DFT results

β-Si₃N₄, P_{Si}-Mg_{Si} associate, spin-1 center in the +1 charge state, symmetry close to C1 by DD-PBE0 on HSE06 geometries → total magnesium spin population 0.00 electrons, total nitrogen spin population 2.00 electrons, total phosphorus spin population 0.00 electrons, total silicon spin population 0.00 electrons
alpha-cristobalite SiO₂ (101) surface carrying 4.9 × 10¹⁴ single silanols/cm², band of the O-H stretch of weakly hydrogen-bonded OH bonded to Hf and Si (one mode per cell) at the reacting site after the step O-Hf(OMe)3* + H2S → O-Hf(OMe)2(SH)* + MeOH (earlier: Hf(OMe)4 monomer binds at O-H and loses OMe as MeOH), 1.6 nm² supercell by r2SCAN+rVV10 (remark: such values missed their lab check in r2SCAN+rVV10; the product may have lower forms) → vibrational frequency in the harmonic approximation 3621 cm-1, ν̃_harm with H replaced by ²H 2637 cm-1
periclase (MgO), V_{O}-B_{Mg} associate, charge +1, Cs symmetry, local vibrational mode: the highest of 2, an asymmetric O-B-O stretch by RPBE at r2SCAN's lattice (remark: its lab check passed, but had no case like this) → vibrational frequency in the harmonic approximation 988 cm-1
formation of F⁻ and neutral WF₅(thf) by DEA to WF₆(thf) in the gas phase, thf: tetrahydrofuran by ωB97M-V//ωB97X-D3(BJ) (remark: not checked against measurements) → thermodynamic threshold energy at 0 K 0.34 eV
gallium zinc oxide (amorphous, 1 Ga per 2 Zn), Ga atom (neighbours O at 1.90, 1.91, 1.97 and 2.08 Å; H at 1.59 Å; nearest metal Ga at 2.90 Å; 1.59 Å from the defect) at an O vacancy holding two H (charge +2; as one H on metal and a hydroxyl; the missing O was bonded to 2 Ga and 1 Zn; nearest metals Ga at 1.9 Å, Ga at 1.9 Å, Ga at 2.9 Å, Zn at 3.0 Å and Zn at 3.3 Å) by DFT (r2SCAN) (remark: not checked against measurements; a learned potential made the glass; without the cell's charged background, about 0.2 eV higher per unit of positive charge; with the core hole its sign may differ) → Ga 1s binding energy shift in the initial-state approximation, relative to the Ga mean in the pristine film 0.30 eV, initial-state Ga 1s core-level shift (CLS) from the same atom's binding energy in the pristine structure 0.10 eV
a-InGaZnO (In:Ga:Zn = 3:2:1), O atom (bonded to 3 In and 1 Zn; to 3 In without the defect; 2.27 Å from the defect) at interstitial H (charge -1; as a hydroxyl; nearest metals Zn at 2.4 Å, Zn at 2.6 Å, Ga at 2.7 Å, In at 2.7 Å and In at 3.0 Å) by DFT (r2SCAN) (remark: not checked against measurements; a learned potential made the glass; metals trap two of the electrons, and in HSE06 such forms are almost never as stable as charge +1; includes a lasting rearrangement of the glass; without the cell's charged background, about 0.2 eV higher per unit of positive charge; with the core hole its sign may differ) → O 1s binding energy shift in the initial-state approximation, relative to the O mean in the pristine film 0.07 eV, initial-state O 1s core-level shift (CLS) from the same atom's binding energy in the pristine structure 0.16 eV
MgZnSe₂ [P4̄m2], Re_{Mg}, alloy with an ordered atomic arrangement by r2SCAN+rVV10 with HSE06 band edges (remark: such peaks were too low in GaN) → emission maximum assuming radiative electron capture by a center of charge +2 1.73 eV
W [Im3̄m], randomly distributed substitutional Ar on W sites, N_defects/N_sites = 3.0/100 by DFT (PBEsol) → electronic density of states at the Fermi energy, N(EF) 0.46 states/(eV atom)